Calculations on Ca3S2Se in P-3m1 (-3.6% biaxial strain in the (10-10) plane) with PBEsol yield an E_strain of 24.24 meV atom⁻¹ and a mean biaxial stress (tension positive) of -4.740 GPa.

With GFN1-xTB (tight binding), we obtain for Pb4SnSeTe4 in C2/m (+1% uniaxial strain along [001]) an E_strain of 0.422 meV atom⁻¹ and a uniaxial tensile stress (negative in compression) of 0.493 GPa.

Calculations on Zr2Hf4Mg3 in P-1 (at 3 GPa) with PBEsol (remark: without LO-TO splitting) yield a top zone-centre optical mode of 261 cm-1.

With PET-OMat-S (machine-learned potential), we obtain for HgAg2GeS2Se2 in Fmm2 an isotropic shear modulus μ (Hill approximation) of 15.42 GPa, a VRH Young's modulus of 41.70 GPa, a ν_VRH of 0.353, a longitudinal sound velocity vl (polycrystalline) of 3.429 km s⁻¹, a polycrystalline transverse sound velocity of 1.636 km s⁻¹ and a Debye temperature from elastic wave velocities of 185.8 K.